Computed values

Al on Zn's site near the interface of amorphous Al2O3 on amorphous InGaZn4O7, 6.9 Å into the amorphous InGaZn4O7 from interface 2, at a site bonded to 4 O; HSE06 hybrid DFT (remark: one site in one model); net spin moment (charge state +1): 0.00 μB; length of the Al atom's shortest bond, to O (charge state +1): 1.749 Å; intrinsic atomic orbital (IAO) charge of the Al atom (charge state +1): 1.14 e
defect complex of C_O and F near the interface of amorphous SiO2 on amorphous InGaZnO4, 1.7 Å into the amorphous InGaZnO4 from interface 1; HSE06 hybrid DFT (remark: one site in one model; the passivant doesn't stay bonded at the defect); net spin moment (charge state -1): 0.00 μB
In vacancy close to the interface between HfO2 and the In-terminated InAs(001) surface, 6.7 Å into the InAs from interface 2, the lower cation-terminated (001) face of InAs against HfO2, at a site bonded to 4 As; HSE06 hybrid DFT (remark: one site in one model); net spin moment (charge state -3): 0.00 μB; shortest distance across the vacancy, As-As (charge state -3): 3.56 Å
one B atom on defective freestanding ML 1H-WS2 (single S vacancy in the top plane), where it lands from below; rev-vdW-DF2 on r2SCAN+rVV10 geometries (remark: bonds of the sheet break open); net spin moment: 1 μB